Within LAK, hexagonal Laves phase LuOs2 (remark: not checked against measurements) is found to have a product of bulk resistivity and electron mean free path for current along a, with constant mean free path of 16.1 ×10⁻¹⁶ Ω m², a c-axis ρ₀λ figure of merit in the constant-mean-free-path approximation of 6.53 ×10⁻¹⁶ Ω m² and an orientation-averaged ρ₀λ figure of merit in the constant-mean-free-path approximation of 10.8 ×10⁻¹⁶ Ω m².